Mg4Te3S (I-42m) by r2SCAN+rVV10 => D_calc 3.51 g/cm^3, energy relative to competing phases 37 meV per atom, cohesive energy (E_coh) 3.39 eV atom⁻¹
zinc-blende PtN by r²SCAN => D_calc 13.05 g/cm^3, cohesive energy (E_coh) 4.08 eV atom⁻¹, density of states at the Fermi energy 0.686 per eV per atom
CaAg (Pm-3m) by r²SCAN => D_calc 4.91 g/cm^3, energy relative to competing phases 30 meV per atom, cohesive energy (E_coh) 2.75 eV atom⁻¹, density of states at the Fermi energy 0.78 per eV per atom
KGd(CO3)2 (C2/c) by r2SCAN+rVV10 => D_calc 4.02 g/cm^3, energy relative to competing phases -44 meV per atom, cohesive energy (E_coh) 6.11 eV atom⁻¹
BaLa2ZnS5 (I4/mcm) by r²SCAN => D_calc 4.85 g/cm^3, energy relative to competing phases -9 meV per atom, cohesive energy (E_coh) 5.09 eV atom⁻¹
Ba4VN4 (P-1) by r2SCAN+rVV10 => D_calc 5.45 g/cm^3, energy relative to competing phases 23 meV per atom, cohesive energy (E_coh) 4.76 eV atom⁻¹
La4AuO4I3 (Amm2) by r2SCAN+rVV10 => D_calc 6.81 g/cm^3, energy relative to competing phases 39 meV per atom, cohesive energy (E_coh) 5.91 eV atom⁻¹
TlGaTe2 (I4/mcm) by r²SCAN => D_calc 6.92 g/cm^3, energy relative to competing phases -68 meV per atom, cohesive energy (E_coh) 2.82 eV atom⁻¹